Task: estimate the r2SCAN+rVV10 result for rutile GeO2 in P42/mnm (face: (1 0 1), rich: Ge).
Answer: γ_(101) (most stable termination, Ge-rich limit) 0.64 J m⁻²